## PtTiSe₄ (P2/m, No. 10), under an applied pressure of 8 GPa
r²SCAN+D3(BJ) results
longest distance from Pt to its first shell of neighbours: 2.524 Å
change in volume: -13.04 %

## AlNaCs₂Cl₆ (Fm3̄m, No. 225)
PBEsol results
shear modulus (Hill average): 13.93 GPa
Young's modulus (Hill average): 34.97 GPa
elastic constant C11: 44.12 GPa
elastic constant C12: 13.69 GPa
elastic constant C44: 13.13 GPa

## WS2, sheet, -1.5% biaxial strain in its plane
GLLB-SC results
computed band gap: 2.80 eV

## B2 SiCo
MACE-MPA-0 (machine-learned potential) results
volume: 10.4 Å³ per atom

## Ni₂CdNa₃F₉ (P4/mmm, No. 123)
PBE+U results
largest spin moment on one atom: 1.850 μB

## Ti₂ZrN₃ (Immm, No. 71), -3% [010] uniaxial strain
optB88-vdW results
density of states within about 0.2 eV of the Fermi level: 0.414 states/eV per atom
energy relative to the unstrained cell: 15.74 meV/atom
uniaxial stress, positive in tension: -16.38 GPa

## In₈P₃As₅ (Pm, No. 6), Pm atomic arrangement with 46% mixed pairs
SevenNet-0 (machine-learned potential) results
shear modulus (Hill average): 20.16 GPa
Young's modulus (Hill average): 52.88 GPa
energy relative to the Amm2 order with 42% unlike pairs: -0.424 meV/atom
Poisson's ratio (Hill average): 0.311
Vickers hardness (empirical estimate): 3.045 GPa
longitudinal speed of sound in a polycrystal: 3.799 km/s

## CsRbCl2 (P4/mmm)
HSE06 results
computed band gap: 6.13 eV

## Al₂LuLaO₆ (R32, No. 155), -1.2% (0001) biaxial strain
HSE06@PBE results
remark: doubtful: the result may have an error that comes from the set-up or the analysis
computed smallest direct gap: 7.303 eV

## diantimony tetroxide (SbO₂) (I4₁/amd, No. 141)
r2SCAN results
density of states within about 0.2 eV of the Fermi level: 0.221 states/eV per atom

## BiVSe4 (P3m1)
PBE+D3(BJ) results
volume: 23.3 Å³ per atom

## Al₂GaYN₄ (P3m1, No. 156), -3% axial strain along [0001] at fixed cross-section
GW (G0W0@PBE) results
computed band gap: 3.11 eV